First-principles data

crystal  symmetry  theory  remark  net magnetic moment μ [μB/atom]
NdPt2AlSi  P4/nmm  r²SCAN  4f moments left out  0.00
Hg2AuAlSe4  I-42m, #121  r2SCAN+rVV10  -  0.00
full-Heusler Sr2AuBi  -  r2SCAN+rVV10  -  0.00
LiAg3In  R-3m, #166  r²SCAN  -  0.00
CuAl5S8  F-43m  r²SCAN  -  0.00
Ca3AlN3  P21/c, #14  r²SCAN  -  0.00
AgAsS  Pnma  r²SCAN  -  0.00
CdTe  P6222  r2SCAN+rVV10  -  0.00